Calculated properties

monoclinic Ba<sub>3</sub>Au<sub>2</sub>P<sub>4</sub> (C2/m); DFT-HSE06; theoretical band-gap energy: 0.0 eV